Simulation summary

HSE06@PBE run on NaTaN2 (No. 166), (11-20) slab, film 9.3 angstroms in thickness finished: ionization potential (IP) = 4.52 eV
DFT (PBEsol) run on ordered Si0.25Ge0.75 (No. 44), (010) slab, H-terminated 19.6 Å slab finished: ionization potential (IP) = 4.19 eV
PBE+D3(BJ) run on ilmenite-type zinc metastannate (No. 148), (0001) slab, film 4.8 angstroms in thickness finished: ionization potential (IP) = 6.89 eV
revPBE run on WMoS4, sheet finished: ionization potential (IP) = 5.67 eV
DFT (LDA) run on wurtzite CdTe (P63mc), (11-20) surface, 6.9 Å film finished: ionization potential (IP) = 5.62 eV [observed: CdTe (F-43m): ionisation energy = 5.78 eV]
DFT (LDA) run on KLaTi2O6 (I-42m), (100) surface, 8.3 Å film finished: ionization potential (IP) = 6.26 eV
hybrid DFT (HSE06) run on GeSiO4 (Cmmm), (010) surface, 12.4 Å film finished: ionization potential (IP) = 9.00 eV
DFT (PBEsol) run on Bi2InSbS2Te4, free-standing 2D crystal (remark: doubtful) finished: ionization potential (IP) = 5.17 eV